Simulation summary

Task: estimate the LDA result for CuGaSe2 (P4/mmm).
Answer: density of states within about 0.2 eV of the Fermi level 0.393 states/eV per atom and mean Fermi velocity 7.663 10⁵ m/s

Q: What does LDA give for MoHfTe4 (P-6m2, No. 187)?
A: The density of states within about 0.2 eV of the Fermi level is 0.308 states/eV per atom.

Q: What does rev-vdW-DF2 give for Ti2NbN3 (Pmmm)?
A: The formation energy is -1.7 eV per atom.

Q: What does MACE-MPA-0 (machine-learned potential) give for In2AlN3 (P63mc, No. 186)?
A: The volume is 14 Å³ per atom.